tetragonal AgYTe₂(101) with a hexagonal CdSe(101̄0) overlayer | r2SCAN+rVV10 with HSE06 band edges | valence offset (film less substrate) -0.92 eV | conduction offset (film less substrate) -0.90 eV
Hf₀.₉Si₀.₁O₂ on Si(001) | r2SCAN with hybrid band edges (remark: a learned potential made the glass; this method failed its lab check) | hole barrier 3.48 eV | photoemission threshold 2.81 eV
orthorhombic PtSi(101) deposited on tetragonal TiSb₂(101) | r2SCAN+rVV10 | work of separation 2.04 J/m² | shortest distance across 2.54 Å | contact potential 0.75 eV
Zr3Ti on amorphous SiO2 | r2SCAN with HSE06 band edges (remark: a learned potential made the glass; doubtful) | hole barrier 5.693 eV